Computed values

According to anisotropic Eliashberg theory in r²SCAN, rhombohedral Zr8Tc (R-3) (spin-orbit: if heavy) has a superconducting temperature by anisotropic Eliashberg theory in r2SCAN, with any correction for spin-orbit coupling of 10.8 K.
According to anisotropic Eliashberg theory in r²SCAN, rhombohedral CoCuSi4 (R-3m) (spin-orbit: if heavy) has a superconducting temperature by anisotropic Eliashberg theory in r2SCAN, with any correction for spin-orbit coupling of 0.7 K.
According to anisotropic Eliashberg theory in r²SCAN, tetragonal ZrNbC2 (P4/mmm) (spin-orbit: if heavy) has a superconducting temperature by anisotropic Eliashberg theory in r2SCAN, with any correction for spin-orbit coupling of 11.5 K.
At the anisotropic Eliashberg theory in r²SCAN level, rhombohedral Zr5C4N (R-3m) shows a superconducting temperature by anisotropic Eliashberg theory in r2SCAN, with any correction for spin-orbit coupling of 0.4 K.